Task: estimate the RPBE on rescaled rev-vdW-DF2 geometries result for the Ge_Si defect 5.0 Å beneath the Si/Ti-terminated (210) surface of TiSi (axes b < c < a) (remark: the same calculation in rev-vdW-DF2 missed its lab check on pure metals).
Answer: E_sub (Ge replacing Si, solid Ge and Si as references) 0.46 eV

Task: estimate the PBEsol result for an isolated Au adatom on single-layer MoTe2 (unreacted with the surface) (remark: the same calculation in r2SCAN+rVV10 missed its lab check).
Answer: binding energy relative to the free atom (positive = bound) 1.49 eV

Q: What does PBEsol ΔSCF on r²SCAN+rVV10 geometries give for a surface Hf atom (bonded to 5 O, and to O of the adsorbate; 1.8 Å below the adsorbate-free surface's top heavy atom) beside reacted acetylacetone (enol) (split into C5H7O2 (on Hf) and H (on O)) on pristine surface of amorphous HfO2 (coverage 0.84 per nm²) (remark: its lab check passed, but had no case like this; one small patch, and a learned potential made the glass; other products may be lower; less sure for a transition metal in a compound)?
A: The XPS chemical shift of Hf 4f7/2 from the substrate component is 0.29 eV.

Q: What does binary-encounter-Bethe (BEB) theory on G0W0 levels//ωB97X-D3(BJ) give for gaseous HfH2Cl2 (name: dichlorodihydridohafnium) (remark: not checked against measurements)?
A: The Maxwellian electron-impact ionization rate coefficient at Te = 2 eV is 2.2e-16 m³/s, the Maxwellian electron-impact ionization rate coefficient at Te = 3 eV is 2.2e-15 m³/s, the Maxwellian electron-impact ionization rate coefficient at Te = 5 eV is 1.6e-14 m³/s and the Maxwellian electron-impact ionization rate coefficient at Te = 10 eV is 8.7e-14 m³/s.

Q: What does LC-ωPBE-D3(BJ)/SMD//B3LYP-D4 give for the aqueous cleavage of the Ge-Si bond of GeH3-SiH3 (a cluster model of SiGe) by NH2O⁻ (3 further explicit waters, etchant at 1 mol/L, direct path with no adduct) (remark: this method missed its lab check; no saddle was found, so a constrained structure stands in for it)?
A: The ΔG(TS1) vs. separated reactants (Ge-O forms, Ge-Si breaks, 25 °C) is 118.2 kJ mol⁻¹.

Q: What does r²SCAN+rVV10//rev-vdW-DF2 give for the reaction Ti(N(CH3)2)2(NH)Cl* → Ti(N(CH3)2)2(HCl)N* on N/Ti-terminated TiN(100) (remark: this method puts whole depositions too far uphill)?
A: The ΔE of reaction with adsorbates at infinite separation is 2.86 eV.

Q: What does r²SCAN+rVV10//rev-vdW-DF2 give for the reaction Hf(CH3)Cp2* → Hf(CH3)(Cp)* + (Cp)* on Si-terminated HfSi(210) (axes b < c < a) (remark: this method puts whole depositions too far uphill)?
A: The ΔE of reaction with adsorbates at infinite separation is -0.50 eV.

Task: estimate the r²SCAN+rVV10 result for the band of the symmetric Mo-O stretch of O bonded to Ir and Mo (one mode per cell) at the reacting site after the step MoO2Cl2 → MoO2Cl* + Cl* on bare Ir(111) surface (1.0 nm² cell) (remark: such values missed their lab check in r2SCAN+rVV10; the product may have lower forms).
Answer: harmonic vibrational frequency 811 1/cm

Task: estimate the r2SCAN result for the oxygen–silicon complex (O_i–Si_Zr) in monoclinic zirconium oxide (space group P2_1/c, #14) (charge -2, at a 3-fold site of O, C1 symmetry, atom: the defect's O, with 3 Zr and 2 O as neighbours).
Answer: on-site force constant along the stiffest axis (all other atoms fixed) 19.3 eV/Å², on-site IFC (intermediate axis, other atoms fixed) 14.5 eV/Å² and self-force constant along the softest principal axis with the rest of the lattice frozen 6.56 eV/Å²

Task: estimate the LC-ωPBE-D3(BJ)/SMD//B3LYP-D4 result for the cleavage of the Ge–Si bond by aqueous OH⁻ in the GeH2(SiH3)-SiH3 cluster model of SiGe (4 further explicit waters, etchant at 1 mol/L, direct path with no adduct) (remark: this method missed its lab check; no saddle was found, so a constrained structure stands in for it).
Answer: Gibbs free energy ΔG of transition state 1 (where Ge–O forms, Ge–Si breaks and H is transferred) relative to the reactants at infinite separation at 25 °C 131.1 kJ mol⁻¹

Q: What does binary-encounter-Bethe (BEB) theory on G0W0 levels//ωB97X-D3(BJ) give for gaseous AlCl2(OiPr) (name: dichloro(isopropoxo)aluminium) (remark: not checked against measurements)?
A: The total electron ionization cross section at 12 eV is 0.141 Å², the total electron ionization cross section at 15 eV is 2.00 Å², the total electron ionization cross section at 20 eV is 6.55 Å², the total electron ionization cross section at 30 eV is 13.0 Å², the total electron ionization cross section at 50 eV is 18.2 Å² and the total electron ionization cross section at 70 eV is 19.3 Å².

Task: estimate the PBEsol ΔSCF on r²SCAN+rVV10 geometries result for a Cl atom (bonded to Si, and to Si of the surface; Cl-Si 2.48 Å, Cl-surface Si 2.08 Å) of intact adsorbed Si2Cl6 on beta-Si3N4 (0001) (clean surface) (coverage 0.67 per nm²) (remark: not checked against measurements; the surface is metastable, as it has a lower form; partly dissociated, with a bond stretched by over 18%; at best metastable, as a reacted form is lower).
Answer: Cl 2p3/2 binding energy minus that of Cl bonded to Si in gaseous Si2Cl6 -0.94 eV

Q: What does optB88-vdW//rev-vdW-DF2 give for SiH3N(CH3)2* → SiH2N(CH3)2* + H* over Si-terminated CoSi2(111) in the presence of 1.8 PF3 per nm² (1.12 nm² cell) (remark: the same calculation in rev-vdW-DF2 missed its lab check on clean surfaces' barriers; any barrier to entering the layer is left out)?
A: The transition-state energy relative to the gas-phase reactant is -0.41 eV.

Q: What does LDA give for Mn substituting for Ni at the Σ5 (210)[001] symmetric tilt grain boundary in CsCl-type NiAl (2.73 solute atoms per nm²)?
A: The Mn impurity moment is 2.78 Bohr magnetons.

Task: estimate the r²SCAN-D4/SMD//B3LYP-D4 with no outer waters result for the aqueous conversion of [Bi(NH2OH)2(H2O)6]³⁺ (distorted dodecahedral, singlet, ligand bound by 2 O on N, protonated at amine N ×2) to [Bi(NH2OH)2(H2O)4]³⁺ (octahedral, singlet, ligand bound by 2 O on N, protonated at amine N ×2) (balanced by liquid water; ligand, in any protonation state: hydroxylamine) (remark: not checked against measurements).
Answer: standard Gibbs energy change at 25 °C 2.0 kJ mol⁻¹

Q: What does HSE06 + one-dimensional multiphonon theory give for the hydrogen–aluminum complex (H_i–Al_Ga) in alpha-gallium mononitride (net spin 1 μB at charge 0 and 0 μB at charge -1) (remark: one charge is never the lowest (negative U); the pair isn't bound at some charges; from an extrapolated curve; other routes probably dominate; such values missed their lab check badly, and real capture can be far faster)?
A: The hole capture cross section by direct multiphonon emission at 300 K for the defect in charge state -1 is 2.1e-17 cm², the hole capture cross section by direct multiphonon emission at 150 K for the defect in charge state -1 is 1.8e-17 cm², the hole capture cross section by direct multiphonon emission at 450 K for the defect in charge state -1 is 3.7e-17 cm², the hole capture coefficient Cp at 300 K by direct multiphonon capture, initial charge state -1 is 2.1e-10 cm³/s and the thermal activation energy of σp near 300 K, hole capture by the defect in charge state -1 is 0.03 eV.

Q: What does LAK on r²SCAN geometries give for an In atom (bonded to 6 O; 2.46 Å from the defect) at interstitial H (charge +1; as a hydroxyl; nearest metals Zn at 2.4 Å, In at 2.5 Å, Zn at 2.5 Å, In at 2.6 Å and Zn at 3.0 Å) in amorphous In-Zn oxide (In:Zn = 1:3) (remark: such values missed their lab check, which had only other elements; a learned potential made the glass)?
A: The ¹¹⁵In NQCC (C_Q) is 222 MHz.

Q: What does ωB97M-V/SMD//B3LYP-D4 give for the first transition state in the aqueous cleavage of the Si-O bond of Si(C(CH3)3)(CH3)2-OSiH3 (a cluster model of a silylated oxide or low-k film) by OH⁻ (3 further explicit waters, etchant at 1 mol/L, associative path; at this point: Si-O forms)?
A: The Si(central)–O(leaving) Wiberg index is 0.57, the IAO charge on the central Si atom is 1.49 e, the IAO charge q(O) of the leaving atom is -1.03 e and the forming-bond Si–O Wiberg index is 0.21.

Task: estimate the result of a mean-field microkinetic model on optB88-vdW//rev-vdW-DF2 (worse than guessing on published processes) for thermal ALD of Ru on Ru(10-11) from Ru(cymene)(chd), then O2 (doses: 10 Pa for 2 s then 100 Pa for 10 s, with 5 s purges, chd: 1,3-cyclohexadiene, cymene: p-cymene) (remark: this model missed its lab check; the model has no sink for the precursor's carbon, so any that stays limits growth; saturation is unsure, as dense layers rebuild the surface).
Answer: T_low of the atomic layer deposition window, scanned from 50 to 400 °C 250 °C

Task: estimate the HSE06 result for tellurium on the oxygen site in α-quartz silicon(IV) oxide (space group P3_221, #154) (charge +1, spin 1/2, about C1 symmetry, nucleus: O with 2 Si at 1.59 to 1.63 Å, 3.19 Å from the atom with the most spin).
Answer: ¹⁷O hyperfine coupling (Axx + Ayy + Azz)/3 -1.03 MHz, axial component of the ¹⁷O hyperfine tensor, (A∥ − A_iso)/2 -2.58 MHz, ¹⁷O nuclear quadrupole coupling e²Qq/h -5.23 MHz, nuclear quadrupole coupling asymmetry η 0.27, N↑ − N↓ in the atom's Voronoi cell 0.017 electrons and PAW-sphere p spin population of the atom 0.011 electrons

Task: estimate the PBE0-D3(BJ) on r²SCAN+rVV10 geometries result for the reaction P=O + H2 → P(H)-OH of one molecule with one P=O bond in BPSG (Si28B6P4O75 model, Si:B:P = 14:3:2) (at the bond with the lowest transition state found) (remark: barely checked against measurements; the glass is a bond-switching model; probably about 0.2 eV too low, to judge by coupled cluster on molecules).
Answer: energy barrier relative to the most stable pre-reaction complex at the bond 1.23 eV

Q: What does r²SCAN molecular dynamics give for a primary P recoil in InP (indium monophosphide) (space group F-43m, #216) (bonded to 4 In, 144-atom cell at 0 K, kicked along [0.75 0.4 1], 54° from pointing at a bonded neighbour, on a line that passes 1.4 Å from the P atom 3.9 Å ahead, one trajectory after a recoil of 10.9 eV) (remark: may be off, as a trajectory didn't conserve energy well)?
A: The ΔE_pot at 435.84 fs (relative to the pristine crystal) is 7.32 eV, the ΔE_pot at 654.97 fs (relative to the pristine crystal) is 7.34 eV, the ΔE_pot at 978.46 fs (relative to the pristine crystal) is 6.59 eV and the ΔE_pot at 1465.35 fs (relative to the pristine crystal) is 4.87 eV.

Q: What does r²SCAN on HSE06 geometries give for Si on Al's site next to a vacancy of O in theta-Al2O3 (space group C2/m) (charge 0, spin 1/2, on the Al site with 4 O at a mean 1.77 Å and the O site with 3 Al at a mean 1.79 Å, about C1 symmetry, nucleus: O with 3 Al at 1.75 to 1.88 Å, 1.87 Å from the atom with the most spin)?
A: The ¹⁷O nuclear quadrupole coupling e²Qq/h is 2.54 MHz and the N↑ − N↓ in the atom's Voronoi cell is 0.053 electrons.

Q: What does HSE06 give for the magnesium–silver complex (Mg_Zn–Ag_Zn) in zincite (zinc monoxide) (charge +1, spin 1, about C1 symmetry, nucleus: O with 3 Zn at 2.02 to 2.03 Å and 1 Ag at 2.13 Å, 2.13 Å from the atom with the most spin, mean of 2 alike)?
A: The ¹⁷O hyperfine coupling (Axx + Ayy + Azz)/3 is -26.2 MHz, the axial component of the ¹⁷O hyperfine tensor, (A∥ − A_iso)/2 is -32.1 MHz, the ¹⁷O nuclear quadrupole coupling e²Qq/h is -7.49 MHz, the nuclear quadrupole coupling asymmetry η is 0.03, the N↑ − N↓ in the atom's Voronoi cell is 0.407 electrons and the atomic s spin population ρs (PAW sphere) is 0.009 electrons.